{"formula": "cubic ZrGa₃", "sg": "Pm-3m", "xc": "r2SCAN", "calculated energy band gap [eV]": 0.00, "measured": "ZrGa3 (I4/mmm): band gap = 0 eV (a metal, no gap)"}
{"formula": "In7SbAs8S32", "sg": "I-4", "xc": "HSEsol", "calculated energy band gap [eV]": 1.66}
{"formula": "spinel CdRh₂O₄", "case": "helium interstitial", "xc": "PBEsol", "binding energy of a single interstitial He atom [eV]": -1.06, "volume occupied by a single inserted He atom [Å³]": 2.4, "net cell magnetic moment change ΔM for one added He atom [μ_B]": 0.00}
{"formula": "TaCoSi", "sg": "Pnma", "case": "(101) surface, no spin", "xc": "r2SCAN", "surface energy σ [J m⁻²]": 3.05}
{"formula": "trigonal BiSb₂Te₃", "sg": "P-3m1", "xc": "rev-vdW-DF2", "formation energy from the elements [eV atom⁻¹]": -0.10}
{"formula": "In2Si2O7", "sg": "C2/m", "xc": "HSE06", "calculated energy band gap [eV]": 4.72}
{"formula": "hexagonal Zr₅GaSn₃", "sg": "P6₃/mcm", "xc": "PBEsol", "net spin moment [μB/atom]": 0.00}
{"formula": "Ni5ZrO4(BO3)2", "sg": "Pmc21", "xc": "r2SCAN", "remark": "the magnetic order is undecided", "maximum on-site magnetic moment [μ_B]": 1.62, "magnetization [T]": 0.13, "min(E_non-FM) − EFM [meV per magnetic atom]": -28}